First-principles data

Within RPBE//r2SCAN+rVV10, the reaction 1/2 F2(g) → F(surface) on initially bare Ag(100), after adsorbing 12.0 F per nm² (1.33 nm² cell) (remark: r2SCAN+rVV10 missed its lab check; a rebuilt layer, which a real surface needn't reach) is found to have a mean reaction energy (from zero up to this coverage) of -2.04 eV and a mean reaction energy (from 9.0 per nm² up to this coverage) of -1.97 eV. The reaction Br(g) → Br(surface) on initially bare 4H-SiC(11$\bar{2}$0) after adsorption of 1.9 Br per nm² (1.07 nm² supercell) was studied in HSE06//r2SCAN+rVV10 (remark: r2SCAN+rVV10 missed its lab check on metals), where its mean reaction energy (from zero up to this coverage) equals -2.83 eV.